Calculated properties

Within GGA-PBEsol, orthorhombic intermetallic RuGa$_2$ (space group #70) is found to have an incompressibility of 182 GPa. rhombohedral ScFBrI (space group #160) was studied in rVV10, where its incompressibility equals 35 GPa. rhombohedral indium gallium aluminum arsenide In$_3$GaAl$_3$As$_7$ (space group #160) was studied in PET-MAD-S 1.6 (machine-learned potential), where its incompressibility equals 62 GPa. Within rVV10, Sc2SSe2 (space group R-3m) is found to have an incompressibility of 39 GPa. CdPb3Se4 (space group Pm-3m) was studied in HSE, where its incompressibility equals 53 GPa. Within SevenNet-0 (machine-learned potential), tetragonal silver zinc gallium sulfide AgZn$_2$GaS$_4$ (space group #121) is found to have an incompressibility of 64 GPa. SrBaTi2N4 (space group P4mm) was studied in SevenNet-l3i5 (machine-learned potential), where its incompressibility equals 102 GPa. trigonal Cd$_5$ZnSTe$_5$ (space group #156) was studied in GGA-PBEsol, where its incompressibility equals 44 GPa. Within BEEF-vdW, tetragonal beryllium magnesium zinc sulfide BeMgZn$_2$S$_4$ (space group #111) is found to have an incompressibility of 70 GPa. monoclinic Th$_3$Te$_3$H$_3$IBr$_2$ (space group #8) was studied in rVV10, where its incompressibility equals 32 GPa. Within PET-OMAD-S (machine-learned potential), monoclinic AlNbO$_4$ (space group #12) is found to have an incompressibility of 179 GPa. tetragonal intermetallic CoIn$_2$ (space group #123) was studied in GGA-PBEsol, where its incompressibility equals 103 GPa. Within PET-MAD-S 1.6+D3(BJ) (machine-learned potential), LiClF2 (space group C2/m) is found to have an incompressibility of 38 GPa. cubic intermetallic MnZn$_{12}$ (space group #204) was studied in r²SCAN (remark: doubtful), where its incompressibility equals 80 GPa. monoclinic BeZnCdS$_2$Se (space group #4) was studied in PET-OMAD-S (machine-learned potential), where its incompressibility equals 71 GPa. Within PET-MAD-S 1.6 (machine-learned potential), rhombohedral CdTl$_4$Sb$_4$Te (space group #160) is found to have an incompressibility of 40 GPa. orthorhombic Ca$_6$SiGeO$_2$ (space group #44) was studied in GGA-PBEsol, where its incompressibility equals 63 GPa. orthorhombic indium aluminum phosphide InAl$_5$P$_6$ (space group #21) was studied in r²SCAN, where its incompressibility equals 87 GPa. Within GGA-PBEsol, cubic iron ruthenium rhodium germanide FeRuRhGe (space group #216) is found to have an incompressibility of 238 GPa. monoclinic Cd$_6$S$_4$TeSe (space group #8) was studied in GGA-PBEsol, where its incompressibility equals 56 GPa. monoclinic Hf$_2$GeSiO$_8$ (space group #12) was studied in SevenNet-0+D3(BJ) (machine-learned potential), where its incompressibility equals 238 GPa. triclinic palladium platinum telluride PdPtTe$_{10}$ (space group #2) was studied in GGA-PBEsol, where its incompressibility equals 48 GPa. Within r²SCAN, cubic calcium mercury fluoride CaHg$_3$F$_8$ (space group #221) is found to have an incompressibility of 102 GPa. cubic strontium yttrium gold oxide Sr$_2$YAuO$_6$ (space group #225) was studied in GGA-PBEsol, where its incompressibility equals 146 GPa. tetragonal yttrium silicide Y$_3$Si$_2$ (space group #127) was studied in GGA-PBEsol, where its incompressibility equals 81 GPa. Within Stillinger-Weber (force field), Hg3Zn2Te5 (space group R3m) is found to have an incompressibility of 47 GPa. tetragonal silver zinc bromide Ag$_2$ZnBr$_4$ (space group #82) was studied in GGA-PBEsol, where its incompressibility equals 16 GPa. orthorhombic Al$_2$Ga$_2$PAsSb$_2$ (space group #38) was studied in DFT-LDA, where its incompressibility equals 67 GPa. Within HSE06+D3(BJ), AlInGa2O6 (space group Cm) is found to have an incompressibility of 83 GPa. monoclinic calcium arsenide CaAs$_3$ (space group #12) was studied in GGA-PBEsol, where its incompressibility equals 47 GPa. Within GFN1-xTB (tight binding), orthorhombic Si$_4$GeSn$_3$ (space group #35) (remark: doubtful: this method may have relaxed the cell to another structure than the given one) is found to have an incompressibility of 68 GPa. Within GGA-PBEsol, orthorhombic cesium gold antimonide Cs$_2$AuSb (space group #63) is found to have an incompressibility of 14 GPa.